Simulation summary

r2SCAN+rVV10 gives Ba2CuBr6 [P21/c] a magnetic polarization J of 0.041 T. DFT (r2SCAN) predicts that Sr2AuNpS5 [Cmc21] has an average Bader charge of Sr of 1.56 e, an average Bader charge of Au of 0.15 e, an average Bader charge of Np of 2.02 e and an average Bader charge of S of -1.06 e. r2SCAN+U+rVV10 predicts that Rb3Ag2VBr9 [P-3m1] has a magnetic moment at the Ag site of 0.16 Bohr magnetons and a magnetic moment at the V site of 1.90 Bohr magnetons. r2SCAN+rVV10 predicts that RbGdP2S6 [P-1] has a valence band edge splitting ΔEv between spin channels of 0.01 eV and an energy separation between the spin-up and spin-down conduction band minima of 0.27 eV. DFT (r2SCAN) gives NiRhZn3 [Cmcm] an average Bader charge of Ni of -0.15 e, an average Bader charge of Rh of -0.68 e and an average Bader charge of Zn of 0.28 e. r2SCAN+rVV10 gives FrLiPo [P4/nmm] an energy separation between the two highest valence bands of 0.00 eV. DFT (r2SCAN) gives Rb6Ag2O [P63mc] an average atomic basin volume of rubidium from Bader analysis of 37.2 Å3, an average atomic basin volume of silver from Bader analysis of 69.8 Å3 and an average atomic basin volume of oxygen from Bader analysis of 20.3 Å3. r2SCAN+rVV10 predicts that AuGeSe3 [C2/m] has an orbital-resolved DOS at EF for Au 5d (eV⁻¹ per Au atom) of 0.43, an orbital-resolved DOS at EF for Ge 4s (eV⁻¹ per Ge atom) of 0.046, an orbital-resolved DOS at EF for Ge 4p (eV⁻¹ per Ge atom) of 0.066 and an orbital-resolved DOS at EF for Se 4p (eV⁻¹ per Se atom) of 0.43. r2SCAN+rVV10 predicts that C8H7I2NS2 [Pna21] has a C 2p PDOS per atom integrated over occupied states of 2.8, a centre of gravity of the occupied C 2p states with respect to the top of the valence band of -5.73 eV, a H 1s PDOS per atom integrated over occupied states of 0.7, a centre of gravity of the occupied H 1s states with respect to the top of the valence band of -6.31 eV, a N 2p PDOS per atom integrated over occupied states of 3.0 and a centre of gravity of the occupied N 2p states with respect to the top of the valence band of -6.92 eV. DFT (r2SCAN) predicts that Ba4PdPt3 [Pmm2] has a 400–700 nm absorption cross section per volume of a sphere in water in the small-particle limit of 14 μm²/μm³ and a 700–1350 nm absorption cross section per volume of a sphere in water in the small-particle limit of 5.1 μm²/μm³. r2SCAN+rVV10 gives ScPSe2S2 [P-1] an E_f of -0.97 eV atom⁻¹. DFT (r2SCAN) gives YbNiIn2 [Cmcm] a bulk resistivity times mean free path along the axis where the product is largest of 15.5 ×10⁻¹⁶ Ω m².